Simulation summary

## PtIr3GeSi3 (No. 6)
PBEsol results
density of electronic states g(E) within roughly 0.2 eV on either side of the Fermi level: 0.254 states/eV per atom

## TiGeSi (No. 43)
r2SCAN+SOC results
density of electronic states g(E) within roughly 0.2 eV on either side of the Fermi level: 0.345 states/eV per atom

## Ti2HfCN2 (P-3m1)
MS2 results
density of electronic states g(E) within roughly 0.2 eV on either side of the Fermi level: 0.325 states/eV per atom

## CsCl-type LaZn (No. 221)
LDA results
density of electronic states g(E) within roughly 0.2 eV on either side of the Fermi level: 0.949 states/eV per atom
average Fermi velocity: 4.714 10⁵ m/s

## WMoSb2 (P-6m2), +1.6% biaxial strain in the (10-10) plane
revPBE results
density of electronic states g(E) within roughly 0.2 eV on either side of the Fermi level: 0.560 states/eV per atom
average Fermi velocity: 4.750 10⁵ m/s

## rock salt lanthanum phosphide
PBE results
remark: doubtful
density of electronic states g(E) within roughly 0.2 eV on either side of the Fermi level: 0.083 states/eV per atom

## MoRu3 (No. 187), +3% [11-20] uniaxial strain
rev-vdW-DF2 results
density of electronic states g(E) within roughly 0.2 eV on either side of the Fermi level: 0.961 states/eV per atom
average Fermi velocity: 4.674 10⁵ m/s

## LiAgSn2 (P-3m1), at 1 GPa
PBE results
density of electronic states g(E) within roughly 0.2 eV on either side of the Fermi level: 0.384 states/eV per atom
average Fermi velocity: 9.654 10⁵ m/s

## fluorite-type CoSi2 (Fm-3m), -3% biaxial strain in the (001) plane
AM05 results
density of electronic states g(E) within roughly 0.2 eV on either side of the Fermi level: 0.339 states/eV per atom
average Fermi velocity: 7.337 10⁵ m/s
strain energy Es: 17.48 meV/atom
average in-plane stress (tensile positive): -7.485 GPa

## SrMnCoAs2 (No. 119), biaxial ε∥ = +0.8%, (001) plane
LDA results
density of electronic states g(E) within roughly 0.2 eV on either side of the Fermi level: 0.584 states/eV per atom

## TaNbFe4In2 (No. 166), +2.4% (0001) biaxial strain, out-of-plane dimension fixed
PBE+SOC results
remark: doubtful
density of electronic states g(E) within roughly 0.2 eV on either side of the Fermi level: 0.231 states/eV per atom

## Ir2Ni2SiGe3 (No. 6), P = 12 GPa
PBEsol results
remark: doubtful: the k-mesh, or the interpolation on it, may be too coarse
density of electronic states g(E) within roughly 0.2 eV on either side of the Fermi level: 0.345 states/eV per atom

## AuGaH4 (No. 65)
LDA results
density of electronic states g(E) within roughly 0.2 eV on either side of the Fermi level: 0.037 states/eV per atom

## W3Zr2N5 (No. 166), lattice fixed to that of Nb3Zr2N5
PBE results
density of electronic states g(E) within roughly 0.2 eV on either side of the Fermi level: 0.480 states/eV per atom

## Zr2SeS (No. 44)
r2SCAN results
density of electronic states g(E) within roughly 0.2 eV on either side of the Fermi level: 0.082 states/eV per atom

## Li2Pt (No. 191)
WC results
remark: doubtful
density of electronic states g(E) within roughly 0.2 eV on either side of the Fermi level: 0.234 states/eV per atom